First-principles data

With Stillinger-Weber (force field), we obtain for CdHgZnSe3 in Imm2, no. 44 a lowest optical phonon frequency at Γ (imaginary shown as negative) of 60.19 cm⁻¹.